With r2SCAN meta-GGA, we obtain for Au2 Sb1 Y1 (space group I4/mmm) an interband ε2 (3 eV) of 11 and an interband ε2 (5 eV) of 7.1.
With r2SCAN meta-GGA, we obtain for Ni1 Sc6 Zn5 (space group Cmmm) an interband ε2 (0.5 eV) of 41, an interband ε2 (0.75 eV) of 18, an interband ε2 (1 eV) of 9.5, an interband ε2 (1.25 eV) of 11, an interband ε2 (1.5 eV) of 15 and an interband ε2 (2 eV) of 14.